| crystal | space group | system | theory | remark | result |
|---|---|---|---|---|---|
| Ba2AgZn3 | Fmmm | neutral Ba vacancy (next to 2 Ag and 10 Zn), 24-atom cell, from the pure elements | r²SCAN | doubtful: it includes the strain energy of another functional's geometry | formation energy E_f 2.3 eV |
| calcium copper oxychloride (Ca2CuO2Cl2) | No. 139 | (100) surface plane, 5.7 Å thick film | HSEsol | doubtful | work function 5.0 eV |
| Ag3CuCo2Sn2 | No. 166 | neutral V_Sn, periodic cell with 32 atoms | vdW-DF-C09 | doubtful | net magnetic moment of the simulation cell (spin only) 5.164 Bohr magnetons |
| ordered W0.5Mo0.5S1.25Se0.75 | No. 8 | Sb_S (site 5 of 5), x_Sb = 10% | rVV10 | doubtful: the moment doesn't fit the electron count, so bands are partly filled on this k-mesh | net magnetic moment of the simulation cell (spin only) 0.806 Bohr magnetons; largest local magnetic moment (spin contribution) 0.124 Bohr magnetons |
| NbW3Se4Te4 | No. 156 | Ga_W (site 2 of 3), site fraction 1/9 | rVV10 | - | N(E) within ~0.4 eV of E_F 0.449 states/eV per atom |
| Mn2Au3Al | No. 99 | Cd_Au (next to 4 Al, 1 Au and 5 Mn), site fraction 1/12 | r²SCAN | - | length of lattice vector a 3.453 Å; unit-cell parameter c 8.428 Å; mean dopant-site bond length (CN = 10) 2.883 Å; change in cell volume per atom 1.346 % |
| vysotskite (palladium sulfide) | No. 84 | Au_Pd (site 2 of 3), site fraction 1/16 | LDA | - | calculated energy gap between occupied and unoccupied states 0.000 eV |
| Ag2CuSn | No. 59 | In_Sn, x_In = 12.5% | LDA | - | N(E) within ~0.4 eV of E_F 0.276 states/eV per atom |